## WFe4Al (F-43m)
DFT-r2SCAN results
imaginary part of the interband dielectric function at 3 eV: 20
imaginary part of the interband dielectric function at 5 eV: 11

## Y2Rh5ZnB2 (P4/mbm, no. 127)
DFT-r2SCAN results
imaginary part of the interband dielectric function at 0.5 eV: 43
imaginary part of the interband dielectric function at 0.75 eV: 26
imaginary part of the interband dielectric function at 1 eV: 31
imaginary part of the interband dielectric function at 1.25 eV: 23
imaginary part of the interband dielectric function at 1.5 eV: 20
imaginary part of the interband dielectric function at 2 eV: 19

## EuPb2Bi (P4/mmm)
r2SCAN+rVV10 results
imaginary part of the interband dielectric function at 0.5 eV: 92
imaginary part of the interband dielectric function at 0.75 eV: 81
imaginary part of the interband dielectric function at 1 eV: 57
imaginary part of the interband dielectric function at 1.25 eV: 41
imaginary part of the interband dielectric function at 1.5 eV: 31
imaginary part of the interband dielectric function at 2 eV: 21

## rhombohedral NiAuSn<sub>6</sub> (R-3, no. 148)
DFT-r2SCAN results
imaginary part of the interband dielectric function at 3 eV: 10
imaginary part of the interband dielectric function at 5 eV: 3.3